DFT results

crystal  space group  method  result
Cr2Cs3H9  P6_3/mmc, No. 194  r²SCAN  c-axis hole effective mass 46 m0
Sc6Sn2As  P-62m  r²SCAN  real part of the dielectric constant at a wavelength of 633 nm 2.7; imaginary part of the dielectric constant at a wavelength of 633 nm 16
InNi2Sc8  C2/m, No. 12  r²SCAN  cell volume per atom 21.7 Å³/atom
InAg2Mg  P4/mmm, No. 123  r²SCAN  DOS at the Fermi level 0.26 per eV per atom